According to r2SCAN, TiMoFe4 (F-43m, #216) has a perceptual lightness L* of 82, a CIELAB a* of -1, a CIELAB yellow-blue coordinate b* of 4 and a CIE 1976 a,b chroma of 4. At the r2SCAN level, Nb2IrB2 (Immm, #71) shows a worst-axis ρ0λ of 16.4 ×10⁻¹⁶ Ω m². According to r2SCAN+rVV10, ordered Ba0.5Sr0.5AgSb (P-3m1, #164) has an electron effective mass m* of 0.32 m₀. At the r2SCAN+U level, RbPb2NpI8 (P2/m) shows an average volume per atom of 47.8 Å^3/atom. According to r2SCAN+rVV10, PbGa2I2Br2 (C2/m, #12) has an occupation n_6s per Pb atom of 2.0, a barycentre of the filled part of the Pb 6s band referenced to the valence band edge Ev of -7.08 eV, an occupation n_6p per Pb atom of 1.5, an occupation n_4s per Ga atom of 1.9, a barycentre of the filled part of the Ga 4s band referenced to the valence band edge Ev of -3.21 eV and an occupation n_4p per Ga atom of 1.0. According to r2SCAN, PbGd2F8 (C2/m) has an electron m* at 12° relative to the c axis of 10 m₀ and a me* along b of 30 m₀. According to r2SCAN, Y2GaAl2 (C2/m) has a rigidity modulus of 50.8 GPa, a Young's modulus E of 124 GPa, a Poisson's ratio of 0.22, a calculated density of 4.49 g/cm³, a bulk modulus (K) of 74.7 GPa and a universal anisotropy index (5G_V/GR + KV/KR − 6) of 0.46. At the r2SCAN level, La4Ga (P-421c, #114) shows an average QTAIM charge of La of 0.43 e and an average QTAIM charge of Ga of -1.72 e. At the r2SCAN+rVV10 level, In2Se (C2/m) shows an average volume per atom of 26.8 Å^3/atom. At the r2SCAN+U level, NaCo2FeF8 (Cmmm, #65) shows an average volume per atom of 12.1 Å^3/atom. According to r2SCAN, Li2Ta2O3F6 (P3121) has a rigidity modulus of 17.6 GPa, a Young's modulus E of 47.1 GPa, a Poisson's ratio of 0.34, a calculated density of 4.70 g/cm³, a bulk modulus (K) of 47.4 GPa and a universal anisotropy index (5G_V/GR + KV/KR − 6) of 1.3. According to r2SCAN, ZrRuRhAl (F-43m, #216) has a dNN(Ru–Al) of 2.71 Å, a dNN(Zr–Rh) of 2.71 Å and a dNN(Zr–Ru) of 2.71 Å. At the r2SCAN level, RhPt6Ag (P4/mmm, #123) shows a nearest-neighbour spacing d(Pt–Pt) of 2.76 Å, a dNN(Rh–Pt) of 2.76 Å and a dNN(Pt–Ag) of 2.79 Å. According to r2SCAN+rVV10, Sr2GeSbTe5 (Cmc21) has an average volume per atom of 33.2 Å^3/atom. At the r2SCAN+U level, MgNiAl4O8 (R3m, #160) shows a me* in the ab plane of 0.42 m₀ and a c-axis electron effective mass of 0.38 m₀. At the r2SCAN level, Y3ZnSi3 (Imm2, #44) shows an average QTAIM charge of Y of 1.56 e, an average QTAIM charge of Zn of -0.70 e and an average QTAIM charge of Si of -1.33 e. According to r2SCAN+rVV10, K2YbCuCl6 (Fm-3m, #225) has an unscreened Drude plasma energy of 0.75 eV, an energy of the lowest-lying plasmon of 0.73 eV, a width of the transparent region above the plasmon frequency of 4.36 eV, a total solar absorptance of an opaque surface of 91 %, a visible light transmission (VLT) through a 10 nm film of 98 % and an average interband ε₂ between 800 and 2500 nm of 0.25. At the r2SCAN+rVV10 level, SrGa4Te7 (Pmn21, #31) shows a principal component of the electric field gradient at the strontium site of -3.55 ×10²¹ V/m², a (Vxx − Vyy)/Vzz at the Sr site of 0.57, an absolute value of eQV_zz/h at the strontium nucleus of 26.2 MHz and a highest-frequency Sr NQR line of 4.24 MHz. At the r2SCAN+rVV10 level, BiGa2Se4 (P4/nnc) shows an electron effective mass for density of states calculations of 3.4 m₀, an effective DOS Nc (T = 300 K) of 1.5e+20 cm⁻³, a splitting between the lowest and second-lowest conduction bands of 0.00 eV, a mh* of 0.97 m₀, a valence band DOS mass of 1.8 m₀ and a valence band effective density of states Nv at room temperature of 6.1e+19 cm⁻³. At the r2SCAN level, the 119Sn Mössbauer spectrum of ordered LiSn0.5Si0.5S2 (Cm, #8) shows an isomer shift at Sn nuclei (CaSnO3 or SnO2 standard) of 3.69 mm/s, a Sn quadrupole splitting of 1.01 mm/s, a principal component of the electric field gradient at the tin site of -12.1 ×10²¹ V/m² and a (Vxx − Vyy)/Vzz at the Sn site of 0.11. According to r2SCAN, HfZrIr6 (P4/mmm) has a reflectivity for light of wavelength 450 nm of 49 %, a reflectivity for light of wavelength 550 nm of 47 %, a reflectivity for light of wavelength 633 nm of 53 % and a reflectivity for light of wavelength 650 nm of 53 %. At the r2SCAN level, Ta2MnPt9 (P4/mmm, #123) shows a Mn-projected spin moment magnitude from a calculation with spin-orbit coupling of 4.28 Bohr magnetons. According to r2SCAN+rVV10, Fr2Na3Br5 (C2/m, #12) has a mh* (∥ c) of 1.4 m₀, an effective hole mass parallel to b of 11 m₀ and a mh* normal to the bc plane of 28 m₀. According to r2SCAN+rVV10, C8H15ClN2O (P-1) has a principal component of the electric field gradient at the oxygen site of -18.9 ×10²¹ V/m², a (Vxx − Vyy)/Vzz at the O site of 0.89, an absolute value of eQV_zz/h at the oxygen nucleus of 11.7 MHz, a highest-frequency O NQR line of 3.15 MHz, a principal component of the electric field gradient at the chlorine site of 0.55 ×10²¹ V/m² and a (Vxx − Vyy)/Vzz at the Cl site of 0.78. According to r2SCAN+U, Gd3UO4Cl4 (Pmm2, #25) has an occupation n_5f per U atom of 3.2, a barycentre of the filled part of the U 5f band referenced to the valence band edge Ev of -0.28 eV, an occupation n_2p per O atom of 4.8, a barycentre of the filled part of the O 2p band referenced to the valence band edge Ev of -5.06 eV, an occupation n_3p per Cl atom of 5.4 and a barycentre of the filled part of the Cl 3p band referenced to the valence band edge Ev of -5.60 eV. At the r2SCAN level, ScNi3 (P63/mmc, #194) shows a worst-axis ρ0λ of 24.0 ×10⁻¹⁶ Ω m² and a spin polarisation of the current of 1 %. At the r2SCAN level, V3AlC (Cmcm, #63) shows a plasma frequency ωp of 2.52 eV, a Fermi velocity vF (rms) of 2.64 ×10⁵ m/s, a figure of merit ρ0λ of 22.5 ×10⁻¹⁶ Ω m², a plasma frequency along the direction where it is lowest of 1.84 eV, a maximum plasma energy ħω_p of 2.93 eV and a ρ × λ (best axis) of 17.1 ×10⁻¹⁶ Ω m². At the r2SCAN level, HfRuSi2 (Immm) shows a Hf 5d partial density of states at the Fermi level per eV per Hf atom of 0.48, a Ru 4d partial density of states at the Fermi level per eV per Ru atom of 0.47 and a Si 3p partial density of states at the Fermi level per eV per Si atom of 0.11. At the r2SCAN+rVV10 level, TlSb (C2/m, #12) shows a real part ε1 of the complex permittivity for 633 nm light of 14 and an imaginary dielectric function ε2(633 nm) of 30. At the r2SCAN+U level, PbLaFe2O6 (Imm2, #44) shows a Fe-projected spin moment magnitude from a calculation with spin-orbit coupling of 3.77 Bohr magnetons and a net spin magnetic moment including spin–orbit interaction of 9.00 μB per formula unit. At the r2SCAN level, Ba2Pd4AgSn3 (P-4m2) shows a plasma frequency ωp of 4.15 eV, a Fermi velocity vF (rms) of 5.45 ×10⁵ m/s, a figure of merit ρ0λ of 16.1 ×10⁻¹⁶ Ω m², a plasma frequency along the direction where it is lowest of 2.80 eV, a maximum plasma energy ħω_p of 4.68 eV and a ρ × λ (best axis) of 12.6 ×10⁻¹⁶ Ω m². According to r2SCAN, CsMg4Pb2 (R-3m, #166) has an average Bader volume of Cs of 45.4 Å^3, an average Bader volume of Mg of 11.5 Å^3 and an average Bader volume of Pb of 66.1 Å^3.